Calculated properties

- TiVMoCo in F-43m, (110) surface, 6.3 Å film: HSE06 hybrid DFT (remark: doubtful: it includes the strain energy of another functional's geometry) surface energy σ 2.97 J/m^2